First-principles data

| formula | theory | remark | log10 of the forward rate constant in s⁻¹ (200 °C) | log10 of the forward rate constant in s⁻¹ (300 °C) | log10 of the forward rate constant in s⁻¹ (400 °C) | log10 of the backward rate constant in s⁻¹ (300 °C, per site at unit coverages) |
|---|---|---|---|---|---|---|
| the reaction CH3CO* → CH3* + CO* on Co(0001) | harmonic transition-state theory on r2SCAN+rVV10//rev-vdW-DF2 | the same calculation in rev-vdW-DF2 missed its lab check on barriers | 4.5 | 6.1 | 7.3 | 0.5 |